Computed values

1. Cs₂Te₃ in Cmc2₁: r²SCAN harmonic mean of the directional hole effective masses 1.254 m₀
2. ordered ZnS₀.₂₅Se₀.₇₅ in P3m1, (112̄0) slab, 9.8 Å thick: r²SCAN+D3(BJ)-ATM E_vac − E_CBM 3.4 eV
3. Cu2ZnGeTe4 in I-4: B3LYP (remark: doubtful) theoretical widest DOS gap near the Fermi level E_F 0.892 eV
4. CrSc₃S₆ in R3̄, Br dopant on a S site (BrS), 4.17% Br doping: HSE06 (remark: doubtful) theoretical widest DOS gap near the Fermi level E_F 0.927 eV
5. CaF2-type NiSi₂, Ag dopant on a Si site (AgSi), 1 of 16 replaced: PET-OMat-S (machine-learned potential) ΔE_sub 0.7 eV
6. Rh₄FeSi₂ in R3̄m: PET-OMat-S (machine-learned potential) ΔE_f -0.6 eV per atom
7. VMg₅O₆ in C2/m, S dopant on an O site (S_O) (site 2 of 2), 1 of 18 replaced: r²SCAN M_tot per cell 9 μ_B, maximum site-projected spin moment 2.387 μ_B
8. TaHf₂Si₂ in P4/mbm, (100) slab, 13.6 Å thick: r²SCAN average distance from each atom to its closest neighbor 2.574 Å, z_max − z_min of the slab's atomic positions 12.31 Å, shortest interatomic distance 2.424 Å
9. VNb₂ZrN₄ in Imm2: GGA-PBEsol min. optical phonon freq. at Γ (imag. as negative) 171.1 cm^-1
10. Al₂InPSb₂ in P3m1: GGA-PBEsol cell volume per atom 28 Å³/atom
11. HfGeS in P4/nmm, (100) slab, 7.2 Å thick: GGA-PBEsol WF 4.6 eV
12. Hf2TaNbC4 in R-3m, neutral Ta-on-Nb antisite, 32-atom cell, from the pure elements: GGA-PBEsol defect formation enthalpy ΔH_f -0.2 eV
13. Ga₃PdSr₂ in P6̄m2, (112̄0) slab, 8.7 Å thick: r²SCAN-L (remark: doubtful: it includes the strain energy of another functional's geometry) surface energy σ 0.9 J/m²
14. PdPtGe in P63mc, (10-10) surface, 10.6 Å film: r²SCAN+SOC theoretical band gap 0.0 eV
15. ZrTi2VN4 in F222, neutral Ti vacancy (site 1 of 2), 32-atom cell: HSE06 DOS near E_F (about ±0.4 eV) 0.166 states/eV per atom, M_tot per cell 0.013 μ_B, maximum site-projected spin moment 1.936 μ_B
16. Cu₃VZr₂ in R3̄m: LAK DOS near E_F (about ±0.4 eV) 0.905 states/eV per atom, spin polarization around the Fermi energy -4.85 %, maximum site-projected spin moment 2.187 μ_B
17. CoNiSi in Pnma, (001) surface, 14.0 Å film: LDA DOS near E_F (about ±0.2 eV) 0.909 states/eV per atom
18. K3H2F in Immm, (100) surface, 5.8 Å film: r²SCAN surface energy σ 0.4 J/m²
19. ZnAu₂Pd₉ in P4/mmm, neutral interstitial N atom (Nᵢ), calculated in a cell of 24 atoms: LDA (remark: doubtful) DOS near E_F (about ±0.4 eV) 0.900 states/eV per atom
20. La4Sb3Bi in I4/mmm: r²SCAN cell volume per atom 36 Å³/atom
21. LaTlI, neutral La vacancy in a sheet, 24-atom cell, from the pure elements: GGA-PBEsol defect formation enthalpy ΔH_f 3.4 eV
22. AlZnPS in R3m: GGA-PBEsol conduction-band effective mass 0.20 m₀
23. Mn₃VTe₈ in R3̄m, two-dimensional crystal, number of layers: 1: r²SCAN+rVV10 WF 5.0 eV
24. Ga₇P₃As₂Sb₂ in Cm, neutral Ga vacancy defect (VGa) (next to 4 Sb), calculated in a cell of 42 atoms: HSE06 theoretical energy gap between occupied and unoccupied states 0.000 eV